Calculated properties

clean Mo(110), full inhibitor layer of 1-octanethiol (bound by OctSH → C8H17S* + ½ H2), 1.54 nm² surface unit cell, packing density 5.9 molecules/nm² / r²SCAN+rVV10 / diameter of the widest opening once the most weakly held molecule is removed: 0.4 Å / fraction of the surface covered by the molecules' van der Waals spheres: 1 / diameter of the widest opening: 0.0 Å / mean height of the molecules' top atoms above the surface: 12.6 Å
wurtzite CoO(0001) with 5.7 bridging OH per nm² (a model of cobalt's native oxide), full inhibitor layer of acetic acid (bound by AcOH + OH* → C2H3O2* + H2O), 1.40 nm² cell, 5.7 molecules per nm² / r²SCAN+rVV10 / diameter of the widest opening once the most weakly held molecule is removed: 4.0 Å / fraction of the surface covered by the molecules' van der Waals spheres: 0.84 / diameter of the widest opening: 1.4 Å / mean height of the molecules' top atoms above the surface: 3.0 Å
clean Ru(0001), full inhibitor layer of FC6H4NH2 (bound by FC6H4NH2 → C6H5NF* + ½ H2), 1.57 nm² surface unit cell, packing density 2.5 molecules/nm² / r²SCAN+rVV10 / diameter of the widest opening once the most weakly held molecule is removed: 4.0 Å / fraction of the surface covered by the molecules' van der Waals spheres: 0.88 / diameter of the widest opening: 2.0 Å / mean height of the molecules' top atoms above the surface: 3.8 Å
clean W(110), full inhibitor layer of methoxytrimethylsilane (bound by SiMe3(OMe) → SiC4H11O* + ½ H2), 1.48 nm² surface unit cell, packing density 2.7 molecules/nm² / r²SCAN+rVV10 (remark: a molecule has in effect broken) / diameter of the widest opening once the most weakly held molecule is removed: 4.8 Å / fraction of the surface covered by the molecules' van der Waals spheres: 0.95 / diameter of the widest opening: 1.2 Å / mean height of the molecules' top atoms above the surface: 5.2 Å
bare TiN(100), full inhibitor layer of CF3COOH (bound by CF3COOH → C2O2F3* + ½ H2), 1.78 nm² cell, 5.6 molecules per nm² / r²SCAN+rVV10 / diameter of the widest opening once the most weakly held molecule is removed: 3.1 Å / fraction of the surface covered by the molecules' van der Waals spheres: 0.94 / diameter of the widest opening: 0.9 Å / mean height of the molecules' top atoms above the surface: 4.7 Å